Simulation summary

- MgScTe2I [P2/m]: DFT (PBEsol) volume 28.5 Å^3/atom
- PtWTe4 [P2/m]: MS2 electronic density of states near the Fermi level (within about 0.2 eV) 0.593 states/eV per atom
- Ru2Co2Ni [R3m]: DFT (PBEsol) volume 11.8 Å^3/atom
- ZnGaAlO4 [Imma]: r2SCAN meta-GGA distance from oxygen to the furthest atom in its first coordination sphere 1.998 angstrom
- As2Te3, free-standing 2D crystal: HSE06@PBE ionization energy 4.77 eV
- Ni3Zn3GaSb [Amm2], -1.2% biaxial strain in the (001) plane: DFT (PBEsol) unit-cell edge length a 4.175 angstrom, cell length b 5.352 angstrom, unit-cell edge length c 9.610 angstrom, volumetric mass density 8.720 g/cm^3, nearest-neighbor distance averaged over all atoms 2.495 angstrom, minimum first-shell distance around Ga 2.464 angstrom
- Ba2YNbO6 [Fm-3m], +2% biaxial strain in the (111) plane: PET-OMAD-S (machine-learned potential) E_strain 8.511 meV atom⁻¹, avg. in-plane stress (+ = tension) 4.543 GPa
- TaMoC2 [P4/mmm]: r2SCAN meta-GGA stiffness matrix element C13 170.4 GPa, stiffness matrix element C33 675.7 GPa, stiffness matrix element C44 163.8 GPa, Poisson's ratio from the Hill-averaged bulk and shear moduli 0.258, longitudinal sound speed in the polycrystalline material 7.225 km s⁻¹, aggregate shear-wave velocity VS 4.128 km s⁻¹
- w-BN [P63mc], +2% uniaxial strain along [0001], other dimensions held: DFT (PBEsol) nearest-neighbor distance averaged over all atoms 1.563 angstrom, minimum first-shell distance around N 1.563 angstrom, distance from nitrogen to the furthest atom in its first coordination sphere 1.607 angstrom
- ordered Sn0.5Ge0.5 [C2/m]: GFN1-xTB (tight binding) volume 19.8 Å^3/atom
- AuAg2Br3 [Cmcm]: SevenNet-0 (machine-learned potential) (remark: doubtful: it relaxed to a cell whose proportions differ from the given one's by over 8%) lowest zone-centre optic mode frequency (negative when imaginary) -33.23 1/cm
- Ba2ZrSnO6 [P4/mmm]: MACE-MPA-0 (machine-learned potential) stiffness matrix element C44 77.30 GPa
- ordered Cd0.25Mg0.75O [Pm]: DFT-LDA electron band mass 0.27 mₑ
- ScPbAsBr2 [P-6m2]: r²SCAN+rVV10 hole effective mass mh* harmonically averaged over directions 1.168 mₑ
- SnSi5C6 [C2], at 15 GPa: DFT (PBEsol) electron band mass 0.29 mₑ
- Ba2Hf7O16 [R-3]: DFT (PBEsol) ΔHf -3.55 eV per atom
- CuPt-ordered Ga0.5Al0.5As: PBE0@PBE calculated minimum vertical band gap 2.213 eV
- SrPbAsI [Pmm2]: r2SCAN meta-GGA calculated band gap Eg 0.32 eV
- Na3F2Cl [Immm], ordered, space group Immm: DFT (PBEsol) unit-cell edge length a 3.475 angstrom, cell length b 5.166 angstrom, unit-cell edge length c 10.55 angstrom, volumetric mass density 2.498 g/cm^3, nearest-neighbor distance averaged over all atoms 2.354 angstrom
- Co2PtNi2 [R3m], ε_biax = +2.4% in the (0001) plane: DFT (PBEsol) volume 12.0 Å^3/atom
- ordered HfGe0.5Si0.5O4 [I-4]: MACE-MPA-0 (machine-learned potential) Voigt–Reuss–Hill shear modulus 96.47 GPa, polycrystalline Young's modulus (Hill) 252.9 GPa, stiffness matrix element C11 411.2 GPa, stiffness matrix element C12 168.2 GPa, stiffness matrix element C13 140.1 GPa, stiffness matrix element C33 311.9 GPa
- Zr2NSe [R-3m]: SevenNet-0 (machine-learned potential) stiffness matrix element C44 61.53 GPa, Poisson's ratio from the Hill-averaged bulk and shear moduli 0.324, longitudinal sound speed in the polycrystalline material 5.820 km s⁻¹, aggregate shear-wave velocity VS 2.970 km s⁻¹, elastic-constant Debye temperature TD 390.9 K
- ScSnGeSbSe5 [P3m1]: r2SCAN meta-GGA calculated band gap Eg 0.63 eV
- ordered Ga0.75Al0.25As0.75P0.25 [Amm2]: DFT (PBEsol) calculated minimum vertical band gap 0.868 eV
- ordered AlAs0.5Sb0.5 [R3m]: r2SCAN meta-GGA unit-cell edge length a 4.192 angstrom, unit-cell edge length c 20.59 angstrom, volumetric mass density 3.983 g/cm^3, nearest-neighbor distance averaged over all atoms 2.519 angstrom, minimum first-shell distance around Al 2.464 angstrom, distance from aluminum to the furthest atom in its first coordination sphere 2.667 angstrom
- B2 RuAl, uniaxial strain ε = -2.4% along [110]: DFT (PBEsol) electronic density of states near the Fermi level (within about 0.2 eV) 0.758 states/eV per atom, average vF 5.763 10⁵ m/s, E_strain 7.613 meV atom⁻¹, applied uniaxial stress (σ > 0 for tension) -7.643 GPa
- ZrSn3S8 [R-3m]: PW91 ΔHf -0.69 eV per atom
- TiTaAlC [P-3m1], -3% biaxial strain in the (0001) plane: DFT (PBEsol) electronic density of states near the Fermi level (within about 0.2 eV) 0.287 states/eV per atom, E_strain 33.60 meV atom⁻¹, avg. in-plane stress (+ = tension) -12.95 GPa
- TaTiC2 [P4/mmm], uniaxial strain ε = +2.4% along [100]: DFT (PBE) electronic density of states near the Fermi level (within about 0.2 eV) 0.304 states/eV per atom, average vF 6.869 10⁵ m/s, E_strain 9.020 meV atom⁻¹, applied uniaxial stress (σ > 0 for tension) 11.25 GPa
- ZrN [Fm-3m], on the lattice of InN: DFT (PBE) nearest-neighbor distance averaged over all atoms 2.354 angstrom, ⟨d⟩ from the Zr site to its 6 NNs 2.354 angstrom
- ordered Sn0.0625Ge0.0625Si0.875 [P-4m2]: TPSS calculated band gap Eg 0.39 eV
- hexagonal close-packed Re, ε_biax = +0.75% in the (0001) plane: DFT (PBEsol) lattice strain Δd/d0 of the (0001) planes -0.541 %